DFT results

| Compound | Symmetry | Case | Functional | Remark | Result |
|---|---|---|---|---|---|
| the reaction SiHOC(CH3)(CHC(CH3)(O))* → SiOC(CH3)(CHC(CH3)(O))* + H* on Mo(110) | - | - | RPBE//rev-vdW-DF2 | not checked against measurements | reaction energy (each species adsorbed separately) 0.01 eV |
| TiN(111) with a monolayer of O occupying the next N sites and an H:O ratio of 1:3 in that layer, versus amorphous SiO$_2$ with 4.1 OH per nm² | - | initial uptake of MoCl5 after the inhibitor bis(dimethylamino)dimethylsilane (100 Pa; a layer with a one-molecule gap in each cell wherever it stays), precursor at 10 Pa | transition-state theory on r²SCAN+rVV10 (no better than guessing on published processes) | this method missed its lab check on sticking probabilities; first steps on ideal surfaces, not a film's selectivity; one patch of a glass that a learned potential made; the slab has a lower form; this approach missed its lab check on selectivity; uptake on oxidised TiN is rough | log10 of the uptake rate on oxidised TiN over that on SiO2 (250 °C) 4.9 |
| amorphous indium-zinc oxide (1:3 In:Zn) | - | O atom (bonded to 2 In and 2 Zn; 3.01 Å from the defect) at an O vacancy holding two H (charge 0; as two H on metals; the missing O was bonded to 1 In and 3 Zn; nearest metals Zn at 2.1 Å, Zn at 2.1 Å, Zn at 2.3 Å, In at 2.3 Å and Zn at 3.2 Å) | HSE06 on r²SCAN geometries | such values missed their lab check; a learned potential made the glass | quadrupole coupling C_Q of ¹⁷O 3.85 MHz |
| hydroxylated m-ZrO$_2$($\bar{1}$11) slab carrying 4.5 bridging OH per nm² | - | MoO2Cl2 adsorbed on a full inhibitor layer of trimethoxy(propyl)silane (bound by Si(nPr)(OMe)3 + H* → SiC5H13O2* + CH4O; 2.3 per nm²), less one molecule per cell,, 1.33 nm² cell | r²SCAN+rVV10 | not checked against measurements | molecular adsorption energy (negative if bound) -2.51 eV |
| N$_2$H$_4$ adsorbed on dehydrated a-SiO$_2$ with strained, exposed Si sites and a free OH density of 1.4 nm⁻² | - | coverage 0.69 per nm², intact | r²SCAN+rVV10 | one small patch, and a learned potential made the glass; the surface is metastable, as it has a lower form | deformation energy of the surface 0.93 eV; deformation energy of the adsorbate 0.14 eV; interaction energy of the deformed adsorbate and surface -2.88 eV; nonlocal dispersion term of the adsorption energy -0.18 eV; zero-point energy change on adsorption 0.13 eV; highest harmonic wavenumber of the adsorbate 3519 cm-1 |
| the reaction Ta(CH3O)2* + H* → Ta(CH3O)* + CH3OH* on Si-terminated TaSi2(10-12) | - | - | harmonic transition-state theory on RPBE//rev-vdW-DF2 | a lower path, on which other bonds change too, may exist | log10 of the forward rate constant in s⁻¹ (200 °C, per site at unit coverages) -3.7; log10 of the forward rate constant in s⁻¹ (300 °C, per site at unit coverages) -0.7; log10 of the forward rate constant in s⁻¹ (400 °C, per site at unit coverages) 1.4; log10 of the backward rate constant in s⁻¹ (300 °C, per site at unit coverages) 6.3 |
| Li | Im-3m | (111) top surface, current in that plane and perpendicular to [10-1], single crystal with fully diffuse surfaces | r²SCAN + a Boltzmann size-effect model | not checked against measurements | square-wire resistivity at 295 K (5 nm wide) 31.0 μΩ cm; square-wire resistivity at 295 K (10 nm wide) 21.0 μΩ cm; square-wire resistivity at 295 K (20 nm wide) 15.5 μΩ cm |
| MgO(100) at zero adsorbate coverage | - | reaction Mg* + BCl3(g) → [1 B in Mg's place, with 1 Cl adsorbed]* + MgCl2(g) at a top Mg atom (originally bonded to 5 O), 1.41 nm² cell | RPBE//r²SCAN+rVV10 | not checked against measurements | reaction energy of the conversion 0.75 eV |